Simulation summary

Mn2Pt3Cu (Pmmm) by r2SCAN meta-GGA -> Vzz(Mn) -1.89 ×10²¹ V/m², (Vxx − Vyy)/Vzz at the Mn site 0.30, Mn quadrupolar coupling magnitude 15.1 MHz, maximum manganese nuclear quadrupole resonance (NQR) frequency 4.44 MHz, Vzz(Cu) 1.06 ×10²¹ V/m², (Vxx − Vyy)/Vzz at the Cu site 0.58
Co3B (Pnma) by r2SCAN meta-GGA -> Vzz(B) -0.31 ×10²¹ V/m², (Vxx − Vyy)/Vzz at the B site 0.57, B quadrupolar coupling magnitude 0.302 MHz, maximum boron nuclear quadrupole resonance (NQR) frequency 0.159 MHz
CoRuRh2 (P4/mmm) by r2SCAN meta-GGA -> Vzz(Co) 2.76 ×10²¹ V/m², (Vxx − Vyy)/Vzz at the Co site 0.00, Co quadrupolar coupling magnitude 28.0 MHz, maximum cobalt nuclear quadrupole resonance (NQR) frequency 6.00 MHz, Vzz(Ru) -1.92 ×10²¹ V/m², (Vxx − Vyy)/Vzz at the Ru site 0.00
HfAgGa (P-6m2) by r2SCAN meta-GGA -> Vzz(Ga) 5.79 ×10²¹ V/m², (Vxx − Vyy)/Vzz at the Ga site 0.00, Ga quadrupolar coupling magnitude 23.9 MHz, maximum gallium nuclear quadrupole resonance (NQR) frequency 12.0 MHz
EuCu3Mn4O12 (Im-3) by r2SCAN+U -> Vzz(Cu) -9.90 ×10²¹ V/m², (Vxx − Vyy)/Vzz at the Cu site 0.19, Cu quadrupolar coupling magnitude 52.6 MHz, maximum copper nuclear quadrupole resonance (NQR) frequency 26.5 MHz, Vzz(Mn) -1.11 ×10²¹ V/m², (Vxx − Vyy)/Vzz at the Mn site 0.24
C14H15FN4O4 (P-1) by r2SCAN+rVV10 -> Vzz(F) 28.6 ×10²¹ V/m², (Vxx − Vyy)/Vzz at the F site 0.06
Y3Ir2Cu2Si4 (Immm) by r2SCAN meta-GGA -> Vzz(Cu) 3.76 ×10²¹ V/m², (Vxx − Vyy)/Vzz at the Cu site 0.36, Cu quadrupolar coupling magnitude 20.0 MHz, maximum copper nuclear quadrupole resonance (NQR) frequency 10.2 MHz
Cs2ScTe3 (Cmcm) by r2SCAN+rVV10 -> Vzz(Cs) 4.31 ×10²¹ V/m², (Vxx − Vyy)/Vzz at the Cs site 0.40, Cs quadrupolar coupling magnitude 0.357 MHz, maximum cesium nuclear quadrupole resonance (NQR) frequency 0.075 MHz, Vzz(Sc) 1.72 ×10²¹ V/m², (Vxx − Vyy)/Vzz at the Sc site 0.11
Tl2Cr2AsS6 (C2/m) by r2SCAN meta-GGA -> Vzz(Tl) -11.2 ×10²¹ V/m², (Vxx − Vyy)/Vzz at the Tl site 0.02, Vzz(Cr) 1.06 ×10²¹ V/m², (Vxx − Vyy)/Vzz at the Cr site 0.03, Cr quadrupolar coupling magnitude 3.83 MHz, maximum chromium nuclear quadrupole resonance (NQR) frequency 1.92 MHz
IrPd2Ga2 (Cmmm) by r2SCAN meta-GGA -> Vzz(Pd) 2.65 ×10²¹ V/m², (Vxx − Vyy)/Vzz at the Pd site 0.36, Pd quadrupolar coupling magnitude 42.3 MHz, maximum palladium nuclear quadrupole resonance (NQR) frequency 12.4 MHz, Vzz(Ga) -0.81 ×10²¹ V/m², (Vxx − Vyy)/Vzz at the Ga site 0.16
C7H4NO4Rh (P21/c) by r2SCAN+rVV10 -> Vzz(N) 6.70 ×10²¹ V/m², (Vxx − Vyy)/Vzz at the N site 0.74, N quadrupolar coupling magnitude 3.31 MHz, maximum nitrogen nuclear quadrupole resonance (NQR) frequency 3.10 MHz, Vzz(Rh) -4.56 ×10²¹ V/m², (Vxx − Vyy)/Vzz at the Rh site 0.88
BaNi2Al3 (Cmcm) by r2SCAN meta-GGA -> Vzz(Ba) -14.5 ×10²¹ V/m², (Vxx − Vyy)/Vzz at the Ba site 0.54, Ba quadrupolar coupling magnitude 82.7 MHz, maximum barium nuclear quadrupole resonance (NQR) frequency 43.3 MHz, Vzz(Ni) -2.05 ×10²¹ V/m², (Vxx − Vyy)/Vzz at the Ni site 0.67
SrFe2P2 (I4/mmm) by r2SCAN meta-GGA -> Vzz(P) -0.59 ×10²¹ V/m², (Vxx − Vyy)/Vzz at the P site 0.23
C24H20N4 (I-42m) by r2SCAN+rVV10 -> Vzz(N) -12.1 ×10²¹ V/m², (Vxx − Vyy)/Vzz at the N site 0.03, N quadrupolar coupling magnitude 5.99 MHz, maximum nitrogen nuclear quadrupole resonance (NQR) frequency 4.53 MHz
Sc3FeCo8 (R3m) by r2SCAN meta-GGA -> Vzz(Fe) -0.91 ×10²¹ V/m², (Vxx − Vyy)/Vzz at the Fe site 0.00
SrGa2S4 (Cccm) by r2SCAN meta-GGA -> Vzz(Sr) 3.14 ×10²¹ V/m², (Vxx − Vyy)/Vzz at the Sr site 0.44, Sr quadrupolar coupling magnitude 23.2 MHz, maximum strontium nuclear quadrupole resonance (NQR) frequency 3.80 MHz, Vzz(Ga) -3.34 ×10²¹ V/m², (Vxx − Vyy)/Vzz at the Ga site 0.38